First-principles data

Compound & Symmetry & Case & Theory & Result & experiment \\
\hline
Nb2MoN3 & P-6m2 & +3% [1-100] uniaxial strain, lateral dimensions fixed & r2SCAN & theoretical energy gap 0.00 eV & - \\
Na2TaNbO6 & P4/m & - & LDA & electron effective mass m* 0.41 m_e & - \\
PdNi6Cu2Sn3 & P-3m1 & (0001)-plane biaxial strain: -4.5%, cell clamped out of plane & r2SCAN+rVV10 & theoretical energy gap 0.00 eV & - \\
CoNiTi2O6 & R3 & - & rigid-ion Morse (force field) & G_VRH 77.57 GPa; polycrystalline Young's modulus (Hill) 201.3 GPa; elastic stiffness c11 326.8 GPa; elastic stiffness c12 129.2 GPa; elastic stiffness c13 81.08 GPa; elastic stiffness c33 272.1 GPa & - \\
wurtzite BeSe & P6_3mc & - & PBE & mass density 4.196 g/cm^3; mean nearest-neighbour distance 2.242 Å; unit-cell parameter a 3.653 Å; c 6.024 Å; ⟨d⟩ from the Se site to its 4 NNs 2.245 Å & BeSe (sphalerite, F-43m): density = 4.315 g/cm³ \\
RbK2Co2O4 & F222 & - & PBE+U & E_form -1.45 eV per atom & - \\
CsAg3O2 & P-3m1 & - & PBE & unit-cell parameter a 5.801 Å; c 5.708 Å; mass density 4.877 g/cm^3; mean nearest-neighbour distance 2.358 Å & - \\
MnPtPd2Ni4 & Pmmm & - & PBE & magnetization M 0.87 μB/atom & - \\